First-principles data

Within r²SCAN+U, Na2CrCl2F2 (space group #2) is found to have an E(VB) − E(VB−1) in the spin channel of the valence-band maximum of 0.85 eV.
Al2AmSi2O8 (space group #165) was studied in r2SCAN meta-GGA, where its E(VB) − E(VB−1) in the spin channel of the valence-band maximum equals 0.00 eV.
Within r2SCAN meta-GGA, KCuZnF6 (space group #74) is found to have an E(VB) − E(VB−1) in the spin channel of the valence-band maximum of 0.00 eV.
Sr10Cu5W4MoO30 (space group I4/m) was studied in r2SCAN meta-GGA, where its E(VB) − E(VB−1) in the spin channel of the valence-band maximum equals 0.05 eV.